trigonal lead cadmium selenide (PbCdSe$_{2}$) (P3m1) | LDA | conduction-band effective mass 0.32 m_e
trigonal ordered Ga$_{0.5}$Al$_{0.5}$N (P3m1), +1.2% isotropic strain within the (0001) plane | GGA-PBE | unit cell dimension a 3.210 Å | length of lattice vector c 15.33 Å | ρ$_{calc}$ 4.541 g/cc | average nearest-neighbor distance 1.932 Å | minimum first-shell coordination distance d$_{min}$ of Ga 1.961 Å | distance from Ga to its farthest first-shell neighbor 1.990 Å
tetragonal lead titanium tin oxide (Pb$_{2}$TiSnO$_{6}$) (P4mm) | MACE-MPA-0 (machine-learned potential) (remark: without LO-TO splitting) | highest-frequency Γ mode without LO–TO splitting 740 cm⁻¹
hexagonal FeTe (P63/mmc) | revTPSS | net spin moment 1.02 Bohr magnetons per atom